| formula | case | method | remark | core-level Al 2p binding-energy shift (relative to the perfect crystal) [eV] |
|---|---|---|---|---|
| corundum (aluminium oxide) | vacancy–vacancy complex (V_O–V_Al), charge -1, atom: Al with 5 O at 1.74 to 2.04 Å, 2.1 Å from the defect | PBEsol ΔSCF on r²SCAN geometries | such values missed their lab check, which had only other elements | -0.14 |
| aluminium nitride | N-site Cl (Cl_N), charge +2, atom: Al with 3 N at 1.82 to 1.83 Å and 1 Cl at 2.29 Å, 2.3 Å from the defect | HSE06 ΔSCF on r²SCAN geometries | such values missed their lab check, which had only other elements | 1.58 |